DFT results

r²SCAN+D3(BJ)-ATM+SOC run on hexagonal SbNbS₄ (#187), Br substituting for S (next to 3 Sb), 1 in 16 (remark: doubtful) finished: density of electronic states g(E) within roughly 0.4 eV on either side of the Fermi level = 0.494 states/eV per atom
LDA run on InSb-I, neutral In vacancy, 32-atom cell finished: average outward displacement of the defect's nearest neighbors = -0.501 Å, maximum host-atom displacement = 0.501 Å
BLYP+D3(BJ) run on zinc-blende CdSe (F-43m), (110) surface, 8.6 Å film finished: surface formation energy = 0.6 J m-2
HSE06@PBE run on GaAlAsSb (Cm) finished: calculated direct gap E_g,dir = 0.956 eV
HSEsol run on tetragonal Pb₄SnS₄Se (#107) finished: calculated direct gap E_g,dir = 0.641 eV
PET-OMat-S (machine-learned potential) run on monoclinic TiGeSi (#13), (001) slab, 12.1 Å film finished: surface formation energy = 1.5 J m-2
PBE+D3(BJ) run on hexagonal WVS₄ (#187), Cl substituting for S (next to 3 V), 1 in 16 finished: unit cell dimension a = 3.144 Å, cell length c = 11.90 Å, average of the 3 shortest interatomic distances from the doping site = 2.427 Å, relative change in mean atomic volume = 0.091 %
PBEsol run on GaAl2N3 (Cm), neutral Ga vacancy (site 2 of 2), 36-atom cell finished: net μ_spin per cell = 3 μ_B, maximum local spin moment = 0.226 μ_B